{"compound": "N dangling bond (backed by two Si) with added H near the interface of SiO2 on Si3N4 (model 2)", "system": "0.9 Å into the amorphous Si3N4 from interface 2", "method": "r2SCAN", "remark": "one site in one model; shallow levels aren't counted; a lower structure may be missing", "lowest-formation-energy charge state across the whole amorphous Si3N4 band gap [e]": 0.00}